Simulation summary

r2SCAN+rVV10 with HSE06 band edges predicts that the cubic InAs(110)/hexagonal MoTe$_2$(0001) heterointerface has a VBM of InAs relative to MoTe$_2$ of 0.106 eV and a CBM of InAs relative to MoTe$_2$ of -0.812 eV. r2SCAN+rVV10 with HSE06 band edges predicts that P4/mmm Ca3BN3(110) on P63mc MgTe(11-20) has a VBM of Ca$_3$BN$_3$ relative to MgTe of 1.34 eV and a CBM of Ca$_3$BN$_3$ relative to MgTe of -0.486 eV. r2SCAN with HSE06 band edges predicts that PtSi on SiGe(110) has an E$_c$ − E$_F$ at the interface of 0.813 eV and an E$_F$ − E$_v$ at the interface of 0.221 eV. r2SCAN+rVV10 predicts that body-centered tetragonal In(101) on a cubic CsBr(110) substrate has a smallest cross-interface atomic separation of 3.17 angstrom and a potential step due to the interface dipole of 0.941 eV.